Formula & Symmetry & System & Theory & Computed band-gap energy [eV] \\
\hline
trigonal Zn$_2$CdTe$_3$ & P3m1, No. 156 & +2% uniaxial deformation along [1$\bar{1}$00] & HSE06@PBE & 1.39 \\
HfSeTe & - & nanosheet, biaxially strained in plane by +4.8% & r²SCAN & 0.90 \\
trigonal Mo$_3$WS$_4$Se$_4$ & P3m1, No. 156 & +3% uniaxial deformation along [11$\bar{2}$0] & HSE06@PBE & 0.91 \\
tetragonal HfCuLi$_2$NaSe$_4$ & P$\bar{4}$2m, No. 111 & - & rVV10 & 2.00 \\
trigonal Pt$_3$Se$_4$Te$_2$ & P$\bar{3}$m1, No. 164 & ε$_{biax}$ = -0.75% in the (0001) plane & PBE+D3(BJ) & 0.00 \\
rhombohedral Zn$_2$AuIrGe$_2$ & R3m, No. 160 & - & DFT-LDA & 0.00 \\
fluorite-type cobalt disilicide & Fm$\bar{3}$m, No. 225 & +3% uniaxial deformation along [110] & GGA-PBE & 0.00 \\
monoclinic GeSiO$_4$ & P2$_1$/c, No. 14 & ε$_{biax}$ = -2.4% in the (010) plane & GGA-PBE & 3.21 \\
CaCl2-type CaBr2 & Pnnm & - & PBE0 & 6.74 \\
α-beryllium chloride & Ibam, No. 72 & - & rSCAN & 7.06 \\
Sr3SiSe & P3m1 & - & revPBE & 0.63 \\
Cr3Co3Ge2 & P-6m2 & - & GGA-PBE & 0.00 \\